Calculations on hole transport in AgBiS4Zr in Imma with HSE06+SOC yield a highest power factor normalised by the relaxation time at 300 K of 11 ×10¹⁰ W/(m K² s), a highest power factor normalised by the relaxation time at 600 K of 29 ×10¹⁰ W/(m K² s) and a highest power factor normalised by the relaxation time at 900 K of 41 ×10¹⁰ W/(m K² s). Calculations on hole transport in ordered Mg0.75Cd0.25Se in P-43m with HSE06+SOC yield a highest power factor normalised by the relaxation time at 300 K of 9.9 ×10¹⁰ W/(m K² s), a highest power factor normalised by the relaxation time at 600 K of 33 ×10¹⁰ W/(m K² s) and a highest power factor normalised by the relaxation time at 900 K of 55 ×10¹⁰ W/(m K² s). With r²SCAN+SOC, we obtain for hole transport in rock-salt barium telluride a highest power factor normalised by the relaxation time at 300 K of 7.3 ×10¹⁰ W/(m K² s), a highest power factor normalised by the relaxation time at 600 K of 28 ×10¹⁰ W/(m K² s) and a highest power factor normalised by the relaxation time at 900 K of 52 ×10¹⁰ W/(m K² s). Calculations on hole transport in AlFO4S in C2/c with r²SCAN+SOC yield a highest power factor normalised by the relaxation time at 300 K of 12 ×10¹⁰ W/(m K² s), a highest power factor normalised by the relaxation time at 600 K of 20 ×10¹⁰ W/(m K² s) and a highest power factor normalised by the relaxation time at 900 K of 23 ×10¹⁰ W/(m K² s). Calculations on free carriers (electrons) in AgTaF6 (silver hexafluorotantalate) in P-31c with HSE06+SOC (remark: The electrons are so heavy that they may hop rather than move in bands, which the calculation assumes) yield a highest power factor normalised by the relaxation time at 300 K of 7.3 ×10¹⁰ W/(m K² s), a highest power factor normalised by the relaxation time at 600 K of 7.2 ×10¹⁰ W/(m K² s) and a highest power factor normalised by the relaxation time at 900 K of 5.9 ×10¹⁰ W/(m K² s). Calculations on holes in PdSeO3 in C2/m with r²SCAN+SOC (remark: The undoped crystal's own electrons and holes change the coefficient by 10 μV/K or more up to 10¹⁸ per cm³ at 600 K and up to 10¹⁹ at 900 K, and the second set's often at heavier doping and lower temperature too. Those values, of which some even have their sign reversed, hang on the gap, and on giving electrons and holes the same relaxation time. r2SCAN usually makes a gap too narrow. HSE06 gives these bands a gap of 2.18 eV) yield a highest power factor normalised by the relaxation time at 300 K of 12 ×10¹⁰ W/(m K² s), a highest power factor normalised by the relaxation time at 600 K of 24 ×10¹⁰ W/(m K² s) and a highest power factor normalised by the relaxation time at 900 K of 33 ×10¹⁰ W/(m K² s). With HSE06+SOC, we obtain for hole transport in CaGe2MgO6 in C2/c a highest power factor normalised by the relaxation time at 300 K of 11 ×10¹⁰ W/(m K² s), a highest power factor normalised by the relaxation time at 600 K of 18 ×10¹⁰ W/(m K² s) and a highest power factor normalised by the relaxation time at 900 K of 20 ×10¹⁰ W/(m K² s). Calculations on hole transport in Ba3S5Si in Pnma with r²SCAN+SOC yield a highest power factor normalised by the relaxation time at 300 K of 10 ×10¹⁰ W/(m K² s), a highest power factor normalised by the relaxation time at 600 K of 13 ×10¹⁰ W/(m K² s) and a highest power factor normalised by the relaxation time at 900 K of 14 ×10¹⁰ W/(m K² s). Calculations on hole transport in IrNbSi in Pnma with HSE06+SOC yield a highest power factor normalised by the relaxation time at 300 K of 0.0012 ×10¹⁰ W/(m K² s), a highest power factor normalised by the relaxation time at 600 K of 0.038 ×10¹⁰ W/(m K² s) and a highest power factor normalised by the relaxation time at 900 K of 0.30 ×10¹⁰ W/(m K² s). With HSE06+SOC, we obtain for free carriers (electrons) in monoclinic copper germanium sulfide in Cc a highest power factor normalised by the relaxation time at 300 K of 7.2 ×10¹⁰ W/(m K² s), a highest power factor normalised by the relaxation time at 600 K of 19 ×10¹⁰ W/(m K² s) and a highest power factor normalised by the relaxation time at 900 K of 29 ×10¹⁰ W/(m K² s). Calculations on free carriers (electrons) in MgAl2O4 (magnesium aluminum oxide) in Cmcm with HSE06+SOC yield a highest power factor normalised by the relaxation time at 300 K of 2.5 ×10¹⁰ W/(m K² s), a highest power factor normalised by the relaxation time at 600 K of 7.1 ×10¹⁰ W/(m K² s) and a highest power factor normalised by the relaxation time at 900 K of 13 ×10¹⁰ W/(m K² s). Calculations on free carriers (electrons) in AsLaO2Ti in Cmcm with r²SCAN+SOC (remark: The undoped crystal's own electrons and holes change the coefficient by 10 μV/K or more up to 10¹⁹ per cm³ at 300 K, up to 10²⁰ at 600 K and up to 10²⁰ at 900 K, and the second set's often at heavier doping and lower temperature too. Those values hang on the overlap, and on giving electrons and holes the same relaxation time. r2SCAN can close a real gap. HSE06 gives these bands a gap of 0.04 eV) yield a highest power factor normalised by the relaxation time at 300 K of 19 ×10¹⁰ W/(m K² s), a highest power factor normalised by the relaxation time at 600 K of 37 ×10¹⁰ W/(m K² s) and a highest power factor normalised by the relaxation time at 900 K of 44 ×10¹⁰ W/(m K² s).